DFT results

1. O substituting for N at the 180° domain wall on (21-30) in wurtzite AlN, an IDB* broken by a kink at every 2.5 cells, which steps forward by shifting these kinks along, carrying one defect of charge +1 on every 82 Å² of wall: LDA on r2SCAN+rVV10 geometries (remark: not checked against measurements; uncorrected for its images' field, which can attract the wall) Eb (wall step through the defect, easier direction) 0.813 eV, Ea for the wall step through the defect, harder direction 0.815 eV, largest overall uphill energy for the domain wall to get past the defect, easier of the two directions 1.115 eV, overall energy barrier for the domain wall to pass the defect, harder direction 1.175 eV
2. B substituting for Al at the 180° domain wall on (10-10) in wurtzite AlN, inversion boundary IDB* with zigzag structure, defect with q = 0, periodic wall area 93 Å² per defect, wall moved without bending: r2SCAN+rVV10 (remark: not checked against measurements) Eb (wall step through the defect, easier direction) 2.854 eV, Ea for the wall step through the defect, harder direction 2.921 eV, largest overall uphill energy for the domain wall to get past the defect, easier of the two directions 3.267 eV, overall energy barrier for the domain wall to pass the defect, harder direction 3.267 eV, barrier to domain-wall motion in the defect-free reference, same wall area 3.109 eV
3. cerium substituted on the hafnium site at the 180° domain wall on (010) in ferroelectric Pca2_1 Hf₀.₅Zr₀.₅O₂, tetragonal distortion in antiphase across a Pbca-like boundary, polar layers not offset, cation planes alternating along the c axis, net charge 0, defect at nonpolar parent coordinates (0, 0, 0), 53 Å² of boundary per defect, boundary motion with O traversing the cation plane: PBEsol on r2SCAN+rVV10 geometries (remark: not checked against measurements) Eb (wall step through the defect, easier direction) 0.786 eV, Ea for the wall step through the defect, harder direction 0.837 eV, largest overall uphill energy for the domain wall to get past the defect, easier of the two directions 0.823 eV, overall energy barrier for the domain wall to pass the defect, harder direction 0.837 eV, barrier to domain-wall motion in the defect-free reference, same wall area 0.729 eV
4. scandium substituted on the hafnium site at the 180° domain wall on (010) in ferroelectric Pca2_1 HfO₂, opposite tetragonal-mode signs in the two domains, no polar-layer offset (locally Pbca), q = -1, defect at nonpolar parent coordinates (0, 0, 0), 53 Å² of DW per defect, DW motion with O crossing the cation plane: LDA on r2SCAN+rVV10 geometries (remark: not checked against measurements; uncorrected for its images' field, which can attract the wall) Eb (wall step through the defect, easier direction) 0.899 eV, Ea for the wall step through the defect, harder direction 0.908 eV, largest overall uphill energy for the domain wall to get past the defect, easier of the two directions 0.899 eV, overall energy barrier for the domain wall to pass the defect, harder direction 0.908 eV
5. missing O atom at the (010) 180° domain wall of ferroelectric orthorhombic HfO₂ (space group Pca2₁), defect of charge +2 at the 3-coordinated O site (0.25, 0.75, 0.25) in paraelectric parent coordinates, one per 53 Å² of Pbca-like wall, tetragonal pattern inverted, polar layers unshifted, oxygen traversing the cation plane as the wall advances: r2SCAN on r2SCAN+rVV10 geometries (remark: not checked against measurements; uncorrected for its images' field, which can attract the wall) Eb (wall step through the defect, easier direction) 1.028 eV, Ea for the wall step through the defect, harder direction 1.109 eV, largest overall uphill energy for the domain wall to get past the defect, easier of the two directions 1.176 eV, overall energy barrier for the domain wall to pass the defect, harder direction 1.177 eV
6. Li in place of Zn at the 180° domain wall on (11-20) in wurtzite ZnO, the armchair inversion boundary, charge -1, one defect per 116 Å² of wall, wall moving held flat: HSE06 on r2SCAN+rVV10 geometries (remark: not checked against measurements; uncorrected for its images' field, which can attract the wall) Eb (wall step through the defect, easier direction) 0.934 eV, Ea for the wall step through the defect, harder direction 0.934 eV, largest overall uphill energy for the domain wall to get past the defect, easier of the two directions 0.990 eV, overall energy barrier for the domain wall to pass the defect, harder direction 0.991 eV
7. vacant O site at the (100)-oriented 180° domain wall in tetragonal-phase PbTiO₃, coherently strained on SrTiO₃, defect in the +2 charge state at (0.5, 0.5, 0) of the non-polar reference cell, areal defect density on the wall 1/145 Å⁻², flat-wall migration: HSE06 on r2SCAN+rVV10 geometries (remark: not checked against measurements; uncorrected for its images' field, which can attract the wall; may not be converged with the cell's length) Eb (wall step through the defect, easier direction) 0.605 eV, Ea for the wall step through the defect, harder direction 0.607 eV, largest overall uphill energy for the domain wall to get past the defect, easier of the two directions 1.317 eV, overall energy barrier for the domain wall to pass the defect, harder direction 1.317 eV
8. aluminum substituted on the hafnium site at the 180° domain wall on (010) in ferroelectric Pca2_1 HfO₂, with the tetragonal pattern reversed and the polar layers in register, which is locally Pbca, at +1% biaxial strain across the polar axis, charge -1, defect at (0, 0, 0) of the non-polar parent's cell, one defect per 53 Å² of wall, wall moving with oxygen crossing the cation plane: HSE06 on r2SCAN+rVV10 geometries (remark: not checked against measurements; uncorrected for its images' field, which can attract the wall) Eb (wall step through the defect, easier direction) 0.677 eV, Ea for the wall step through the defect, harder direction 0.981 eV, largest overall uphill energy for the domain wall to get past the defect, easier of the two directions 1.330 eV, overall energy barrier for the domain wall to pass the defect, harder direction 1.331 eV
9. Zr substituting for Al at the 180° domain wall on (21-30) in wurtzite AlN, an IDB* broken by a kink at every 2.5 cells, which steps forward by shifting these kinks along, carrying one defect of charge +1 on every 82 Å² of wall: HSE06 on r2SCAN+rVV10 geometries (remark: not checked against measurements; uncorrected for its images' field, which can attract the wall) Eb (wall step through the defect, easier direction) 0.694 eV, Ea for the wall step through the defect, harder direction 0.705 eV, largest overall uphill energy for the domain wall to get past the defect, easier of the two directions 1.106 eV, overall energy barrier for the domain wall to pass the defect, harder direction 1.112 eV
10. Sm in place of Hf at the 180° domain wall on (010) in polar orthorhombic (Pca21) Hf0.5Zr0.5O2, with the tetragonal pattern reversed and the polar layers in register, which is locally Pbca, cations ordered in planes that alternate along c, charge -1, defect at (0, 0, 0) of the non-polar parent's cell, one defect per 53 Å² of wall, wall moving with oxygen crossing the cation plane: LDA on r2SCAN+rVV10 geometries (remark: not checked against measurements; uncorrected for its images' field, which can attract the wall) Eb (wall step through the defect, easier direction) 0.773 eV, Ea for the wall step through the defect, harder direction 0.840 eV, largest overall uphill energy for the domain wall to get past the defect, easier of the two directions 0.855 eV, overall energy barrier for the domain wall to pass the defect, harder direction 0.905 eV
11. nitrogen substituted on the oxygen site at the 180° domain wall on (010) in ferroelectric Pca2_1 HfO₂, with the tetragonal pattern reversed and the polar layers in register, which is locally Pbca, charge -1, defect at (0.25, 0.25, 0.25) of the non-polar parent's cell, 4-fold O site, one defect per 53 Å² of wall, wall moving with oxygen staying in its cation tetrahedron: HSE06 on r2SCAN+rVV10 geometries (remark: not checked against measurements; uncorrected for its images' field, which can attract the wall) Eb (wall step through the defect, easier direction) 2.089 eV, Ea for the wall step through the defect, harder direction 2.094 eV, largest overall uphill energy for the domain wall to get past the defect, easier of the two directions 2.089 eV, overall energy barrier for the domain wall to pass the defect, harder direction 2.094 eV
12. Sc in place of Al paired with O in place of N at the 180° domain wall on (21-30) in wurtzite AlN, an IDB* with a kink every 2½ cells, whose step moves those kinks, charge +1, defect at (0.333, 0.667, 0) and (0.667, 0.333, 0) of the non-polar parent's cell, one defect per 82 Å² of wall: r2SCAN on r2SCAN+rVV10 geometries (remark: not checked against measurements; uncorrected for its images' field, which can attract the wall) Eb (wall step through the defect, easier direction) 0.376 eV, Ea for the wall step through the defect, harder direction 0.378 eV, largest overall uphill energy for the domain wall to get past the defect, easier of the two directions 1.294 eV, overall energy barrier for the domain wall to pass the defect, harder direction 1.303 eV
13. nitrogen substituted on the oxygen site at the 180° domain wall on (100) in ferroelectric Pca2_1 ZrO₂, with the tetragonal pattern reversed and the polar layers in register, charge -1, defect at (0.25, 0.25, 0.25) of the non-polar parent's cell, 4-fold O site, one defect per 51 Å² of wall, wall moving with oxygen crossing the cation plane: HSE06 on r2SCAN+rVV10 geometries (remark: not checked against measurements; uncorrected for its images' field, which can attract the wall) Eb (wall step through the defect, easier direction) 0.041 eV, Ea for the wall step through the defect, harder direction 0.184 eV, largest overall uphill energy for the domain wall to get past the defect, easier of the two directions 0.250 eV, overall energy barrier for the domain wall to pass the defect, harder direction 0.252 eV
14. yttrium substituted on the hafnium site at the 180° domain wall on (010) in ferroelectric Pca2_1 Hf₀.₅Zr₀.₅O₂, with the tetragonal pattern kept and the polar layers in register, cations ordered in planes that alternate along c, at -2% biaxial strain across the polar axis, charge -1, defect at (0, 0, 0) of the non-polar parent's cell, one defect per 53 Å² of wall, wall moving with oxygen staying in its cation tetrahedron: HSE06 on r2SCAN+rVV10 geometries (remark: not checked against measurements; the periodic cell distorts the wall's potential step; a lower state, in which the wall leaves or distant rows reverse, isn't counted; corrected for a drift in the clean cell's energy; uncorrected for its images' field, which can attract the wall) Eb (wall step through the defect, easier direction) 0.040 eV, Ea for the wall step through the defect, harder direction 0.292 eV
15. Sc substituting for Al at the 180° domain wall on (21-30) in wurtzite AlN, an IDB* broken by a kink at every 2.5 cells, which steps forward by shifting these kinks along, carrying one defect of charge 0 on every 123 Å² of wall: LDA on r2SCAN+rVV10 geometries (remark: not checked against measurements) Eb (wall step through the defect, easier direction) 1.227 eV, Ea for the wall step through the defect, harder direction 1.235 eV, largest overall uphill energy for the domain wall to get past the defect, easier of the two directions 1.544 eV, overall energy barrier for the domain wall to pass the defect, harder direction 1.617 eV, barrier to domain-wall motion in the defect-free reference, same wall area 1.448 eV
16. Hf-for-Ti substitution at the (100) 180° domain wall of tetragonal PbTiO₃, coherently strained on SrTiO₃, defect in the 0 charge state at (0.5, 0.5, 0.5) of the non-polar reference cell, areal defect density on the wall 1/65 Å⁻², flat-wall migration: HSE06 on r2SCAN+rVV10 geometries (remark: not checked against measurements; may not be converged with the cell's length) Eb (wall step through the defect, easier direction) 0.267 eV, Ea for the wall step through the defect, harder direction 0.268 eV, largest overall uphill energy for the domain wall to get past the defect, easier of the two directions 0.507 eV, overall energy barrier for the domain wall to pass the defect, harder direction 0.507 eV, barrier to domain-wall motion in the defect-free reference, same wall area 0.402 eV
17. Nb in place of Ga at the 180° domain wall on (10-10) in wurtzite GaN, the zigzag inversion boundary IDB*, charge +2, one defect per 99 Å² of wall, wall moving held flat: PBEsol on r2SCAN+rVV10 geometries (remark: not checked against measurements; uncorrected for its images' field, which can attract the wall) Eb (wall step through the defect, easier direction) 2.587 eV, Ea for the wall step through the defect, harder direction 2.767 eV, largest overall uphill energy for the domain wall to get past the defect, easier of the two directions 3.505 eV, overall energy barrier for the domain wall to pass the defect, harder direction 3.547 eV
18. As substituting for N at the 180° domain wall on (21-30) in wurtzite GaN, an IDB* broken by a kink at every 2.5 cells, which steps forward by shifting these kinks along, carrying one defect of charge 0 on every 87 Å² of wall: r2SCAN+rVV10 (remark: not checked against measurements) Eb (wall step through the defect, easier direction) 0.899 eV, Ea for the wall step through the defect, harder direction 0.908 eV, largest overall uphill energy for the domain wall to get past the defect, easier of the two directions 1.269 eV, overall energy barrier for the domain wall to pass the defect, harder direction 1.308 eV, barrier to domain-wall motion in the defect-free reference, same wall area 1.138 eV
19. fluorine substituted on the oxygen site at the 180° domain wall on (010) in ferroelectric Pca2_1 Hf₀.₅Zr₀.₅O₂, same sign of tetragonal distortion in both domains, no polar-layer offset, cations layered along [001], defect of charge +1 at fractional coordinates (0.25, 0.75, 0.25) of the paraelectric parent, 3-coordinated oxygen site, wall area 53 Å² per defect, oxygen stays within its cation tetrahedron as the wall moves: PBEsol on r2SCAN+rVV10 geometries (remark: not checked against measurements; uncorrected for its images' field, which can attract the wall) Eb (wall step through the defect, easier direction) 0.174 eV, Ea for the wall step through the defect, harder direction 0.195 eV, largest overall uphill energy for the domain wall to get past the defect, easier of the two directions 0.189 eV, overall energy barrier for the domain wall to pass the defect, harder direction 0.198 eV
20. P substituting for N at the 180° domain wall on (10-10) in wurtzite GaN, inversion boundary IDB* with zigzag structure, defect with q = 0, periodic wall area 99 Å² per defect, wall moved without bending: HSE06 on r2SCAN+rVV10 geometries (remark: not checked against measurements) Eb (wall step through the defect, easier direction) 3.537 eV, Ea for the wall step through the defect, harder direction 3.623 eV, largest overall uphill energy for the domain wall to get past the defect, easier of the two directions 3.737 eV, overall energy barrier for the domain wall to pass the defect, harder direction 3.755 eV, barrier to domain-wall motion in the defect-free reference, same wall area 3.425 eV
21. Zn substituting for Al at the 180° domain wall on (21-30) in wurtzite AlN, an IDB* broken by a kink at every 2.5 cells, which steps forward by shifting these kinks along, carrying one defect of charge -1 on every 82 Å² of wall: r2SCAN+rVV10 (remark: not checked against measurements; uncorrected for its images' field, which can attract the wall) Eb (wall step through the defect, easier direction) 0.927 eV, Ea for the wall step through the defect, harder direction 0.934 eV, largest overall uphill energy for the domain wall to get past the defect, easier of the two directions 1.167 eV, overall energy barrier for the domain wall to pass the defect, harder direction 1.195 eV
22. (Al_Hf, V_O) defect pair at the 180° domain wall parallel to (010) in the polar orthorhombic Pca2₁ phase of Hf₀.₅Zr₀.₅O₂, Pbca-type DW (tetragonal-mode reversal, no polar-layer shift), alternating (001) cation planes, charge state +1, complex at (0, 0, 0) and (-0.25, -0.25, 0.25) of the nonpolar parent, 3-coordinate O site, 53 Å² of DW per complex, DW migration with O crossing the cation plane: r2SCAN+rVV10 (remark: not checked against measurements; uncorrected for its images' field, which can attract the wall) Eb (wall step through the defect, easier direction) 0.469 eV, Ea for the wall step through the defect, harder direction 0.474 eV, largest overall uphill energy for the domain wall to get past the defect, easier of the two directions 1.007 eV, overall energy barrier for the domain wall to pass the defect, harder direction 1.042 eV
23. Nb_Ta defect at the (11-20) 180° domain wall in R3c LiTaO₃, Y-type wall, q = 0, defect at (0, 0, 0) in the rhombohedral cell of the paraelectric parent, 81 Å² of wall per defect: LDA on r2SCAN+rVV10 geometries (remark: not checked against measurements) Eb (wall step through the defect, easier direction) 0.131 eV, Ea for the wall step through the defect, harder direction 0.131 eV, largest overall uphill energy for the domain wall to get past the defect, easier of the two directions 0.151 eV, overall energy barrier for the domain wall to pass the defect, harder direction 0.151 eV, barrier to domain-wall motion in the defect-free reference, same wall area 0.126 eV
24. titanium substituted on the hafnium site at the 180° domain wall on (100) in ferroelectric Pca2_1 HfO₂, with the tetragonal pattern reversed and the polar layers in register, charge 0, defect at (0, 0, 0) of the non-polar parent's cell, one defect per 51 Å² of wall, wall moving with oxygen crossing the cation plane: PBEsol on r2SCAN+rVV10 geometries (remark: not checked against measurements) Eb (wall step through the defect, easier direction) 0.039 eV, Ea for the wall step through the defect, harder direction 0.143 eV, largest overall uphill energy for the domain wall to get past the defect, easier of the two directions 0.231 eV, overall energy barrier for the domain wall to pass the defect, harder direction 0.250 eV, barrier to domain-wall motion in the defect-free reference, same wall area 0.103 eV
25. Y substituting for Al at the 180° domain wall on (21-30) in wurtzite AlN, an IDB* broken by a kink at every 2.5 cells, which steps forward by shifting these kinks along, carrying one defect of charge 0 on every 82 Å² of wall: LDA on r2SCAN+rVV10 geometries (remark: not checked against measurements) Eb (wall step through the defect, easier direction) 0.748 eV, Ea for the wall step through the defect, harder direction 0.779 eV, largest overall uphill energy for the domain wall to get past the defect, easier of the two directions 1.128 eV, overall energy barrier for the domain wall to pass the defect, harder direction 1.161 eV, barrier to domain-wall motion in the defect-free reference, same wall area 0.976 eV
26. B substituting for Ga at the 180° domain wall on (10-10) in wurtzite GaN, inversion boundary IDB* with zigzag structure, defect with q = 0, periodic wall area 99 Å² per defect, wall moved without bending: LDA on r2SCAN+rVV10 geometries (remark: not checked against measurements) Eb (wall step through the defect, easier direction) 3.236 eV, Ea for the wall step through the defect, harder direction 3.252 eV, largest overall uphill energy for the domain wall to get past the defect, easier of the two directions 3.636 eV, overall energy barrier for the domain wall to pass the defect, harder direction 3.636 eV, barrier to domain-wall motion in the defect-free reference, same wall area 3.459 eV
27. La substituting for Al at the 180° domain wall on (21-30) in wurtzite AlN, an IDB* broken by a kink at every 2.5 cells, which steps forward by shifting these kinks along, carrying one defect of charge 0 on every 82 Å² of wall: r2SCAN on r2SCAN+rVV10 geometries (remark: not checked against measurements) Eb (wall step through the defect, easier direction) 0.735 eV, Ea for the wall step through the defect, harder direction 0.803 eV, largest overall uphill energy for the domain wall to get past the defect, easier of the two directions 1.241 eV, overall energy barrier for the domain wall to pass the defect, harder direction 1.280 eV, barrier to domain-wall motion in the defect-free reference, same wall area 1.027 eV
28. Sr substituting for Al at the 180° domain wall on (10-10) in wurtzite AlN, inversion boundary IDB* with zigzag structure, defect with q = -1, periodic wall area 93 Å² per defect, wall moved without bending: r2SCAN on r2SCAN+rVV10 geometries (remark: not checked against measurements; uncorrected for its images' field, which can attract the wall) Eb (wall step through the defect, easier direction) 3.547 eV, Ea for the wall step through the defect, harder direction 3.810 eV, largest overall uphill energy for the domain wall to get past the defect, easier of the two directions 3.768 eV, overall energy barrier for the domain wall to pass the defect, harder direction 3.864 eV
29. F-for-O substitution at the (100) 180° domain wall of tetragonal PbTiO₃, coherently strained on SrTiO₃, defect in the +1 charge state at (0.5, 0.5, 0) of the non-polar reference cell, areal defect density on the wall 1/65 Å⁻², flat-wall migration: HSE06 on r2SCAN+rVV10 geometries (remark: not checked against measurements; uncorrected for its images' field, which can attract the wall; may not be converged with the cell's length) Eb (wall step through the defect, easier direction) 0.210 eV, Ea for the wall step through the defect, harder direction 0.211 eV, largest overall uphill energy for the domain wall to get past the defect, easier of the two directions 0.582 eV, overall energy barrier for the domain wall to pass the defect, harder direction 0.583 eV
30. Cr substituting for Al at the 180° domain wall on (10-10) in wurtzite AlN, inversion boundary IDB* with zigzag structure, defect with q = 0, periodic wall area 93 Å² per defect, wall moved without bending: HSE06 on r2SCAN+rVV10 geometries (remark: not checked against measurements) Eb (wall step through the defect, easier direction) 2.796 eV, Ea for the wall step through the defect, harder direction 3.065 eV, largest overall uphill energy for the domain wall to get past the defect, easier of the two directions 3.337 eV, overall energy barrier for the domain wall to pass the defect, harder direction 3.342 eV, barrier to domain-wall motion in the defect-free reference, same wall area 3.071 eV
31. Sn substituting for Al at the 180° domain wall on (11-20) in wurtzite AlN, armchair IDB with a defect of charge +1 per 107 Å² of wall, coherent flat-wall migration: r2SCAN on r2SCAN+rVV10 geometries (remark: not checked against measurements; uncorrected for its images' field, which can attract the wall) Eb (wall step through the defect, easier direction) 1.931 eV, Ea for the wall step through the defect, harder direction 1.931 eV, largest overall uphill energy for the domain wall to get past the defect, easier of the two directions 2.174 eV, overall energy barrier for the domain wall to pass the defect, harder direction 2.174 eV
32. gadolinium substituted on the hafnium site at the 180° domain wall on (010) in ferroelectric Pca2_1 HfO₂, opposite tetragonal-mode signs in the two domains, no polar-layer offset (locally Pbca), q = -1, defect at nonpolar parent coordinates (0, 0, 0), 53 Å² of DW per defect, DW motion with O crossing the cation plane: LDA on r2SCAN+rVV10 geometries (remark: not checked against measurements; uncorrected for its images' field, which can attract the wall) Eb (wall step through the defect, easier direction) 0.864 eV, Ea for the wall step through the defect, harder direction 0.923 eV, largest overall uphill energy for the domain wall to get past the defect, easier of the two directions 0.931 eV, overall energy barrier for the domain wall to pass the defect, harder direction 0.977 eV